| Compound | Symmetry | System | Theory | Remark | Result |
|---|---|---|---|---|---|
| Ca4Zr3O10 | I4/mmm | - | DFT-r2SCAN | - | electron band mass 0.55 mₑ |
| TiNiGe | P-6m2 | - | DFT-PBEsol | - | Debye temperature from elastic constants 473.5 K |
| In4Al2N3As3 | P3m1 | in the unit cell of In4Ga2N3As3 | DFT-HSE06 | - | DOS within ~0.4 eV of EF 0.080 states/eV per atom |
| SnPt3S8 | C2/m | - | rev-vdW-DF2 | - | electron band mass 0.38 mₑ |
| TaCo4Al3 | P4/mmm | - | MACE-MPA-0 (machine-learned potential) | - | Hill shear modulus 93.57 GPa; Young's modulus E in the Hill approximation 241.9 GPa; single-crystal elastic constant C11 299.2 GPa; single-crystal elastic constant C12 130.8 GPa; single-crystal elastic constant C13 147.6 GPa; single-crystal elastic constant C33 298.5 GPa |
| C7H6N4O | P-1 | - | r²SCAN+D4 | doubtful | electron band mass 5.59 mₑ |
| Na2ZnBr4 | Cmmm | +1% (001) biaxial strain | DFT-HSE06 | - | a 8.706 Å; b-axis lattice constant 11.84 Å; unit-cell parameter c 3.951 Å; calculated density 3.515 g/cm^3; average distance from each atom to its closest neighbor 2.741 Å; min. Br–1NN distance 2.636 Å |
| Y4Ir7Si6 | Im-3m | - | DFT-PBEsol | - | incompressibility 181 GPa |
| CsGeSbI6 | P312 | - | DFT-r2SCAN | - | electron band mass 0.65 mₑ |
| Au2GaAl2 | Cmc21 | - | SevenNet-l3i5 (machine-learned potential) | doubtful: it relaxed to a cell whose proportions differ from the given one's by over 8% | incompressibility 73 GPa |
| Zr3Pd4In2 | P-3m1 | - | DFT-r2SCAN | - | DOS within ~0.2 eV of EF 0.500 states/eV per atom |
| TiNiAl4 | I212121 | - | HSE12 | - | DOS within ~0.4 eV of EF 0.324 states/eV per atom |